Calculated properties

With transition-state theory on r2SCAN+rVV10 (no better than guessing on published processes), we obtain for the initial uptake of tetrakis(dimethylamido)hafnium with no inhibitor on TiN(111), with a full layer of NH in the places of the next N versus amorphous HfO2 with 6.7 OH per nm² (precursor pressure of 10 Pa) (remark: this method missed its lab check on sticking probabilities; first steps on ideal surfaces, not a film's selectivity; one patch of a glass that a learned potential made; this approach missed its lab check on selectivity) a log10 of the uptake rate on NH-covered TiN over that on HfO2 (150 °C) of -7.2, a log10 of the uptake rate on NH-covered TiN over that on HfO2 (250 °C) of -7.5 and a log10 of the uptake rate on NH-covered TiN over that on HfO2 (350 °C) of -7.7.